CuAuYMg, (110) slab, approx. thickness 7 Å, Li instead of the outermost Au | optB88-vdW (remark: doubtful) | average DOS within approximately ±0.2 eV of the Fermi level: 0.717 states/eV per atom
Fe(112̄0) surface in P6/mmm, film thickness 9.5 Å | DFT (PBEsol) (remark: doubtful) | average DOS within approximately ±0.2 eV of the Fermi level: 1.358 states/eV per atom | spin polarization near EF: -16.62 % | largest local spin magnetic moment μ_spin: 2.152 μ_B